Calculated properties

formula & space group & case & method & remark & result \\
\hline
HfMo3Se2Te6 & P3m1 & - & N12 & - & average DOS within approximately ±0.4 eV of the Fermi level 0.283 states/eV per atom \\
CrRu3Co2 & Amm2 & - & DFT (PBEsol) & - & average DOS within approximately ±0.2 eV of the Fermi level 1.045 states/eV per atom \\
Sr2AuPd3Ga4 & P-4m2 & - & r2SCAN meta-GGA & - & formation energy per atom -0.72 eV/atom \\
tetragonal ordered In0.6Ga0.4N & I-4m2 & - & DFT (PBEsol) & - & elastic stiffness coefficient c44 94.37 GPa; VRH Poisson's ratio 0.307; H_V (empirical estimate) 10.22 GPa; polycrystalline P-wave velocity 6.022 km s⁻¹; shear sound speed (polycrystalline) 3.180 km s⁻¹; elastic-constant Debye temperature T_D 441.9 K \\
monoclinic TiVSe3Te & Cm & - & rev-vdW-DF2 & doubtful & average DOS within approximately ±0.2 eV of the Fermi level 0.606 states/eV per atom \\
MgAg2SiTe4 & I-42m & -0.5% uniaxial strain along [110] & N12 & - & hole eff. mass (directional harmonic avg.) 0.254 m₀; energy relative to the unstrained structure 0.118 meV/atom; uniaxial tensile stress (negative in compression) -0.212 GPa \\
La4PdAg3 & Pmm2 & -0.75% biaxial strain in the (001) plane & r2SCAN+SOC & - & computed band gap 0.00 eV \\
tetragonal ZnBa3As2O & P4/mmm & pressurized to 2 GPa & GLLB-SC & - & conduction-band effective mass 0.44 m₀ \\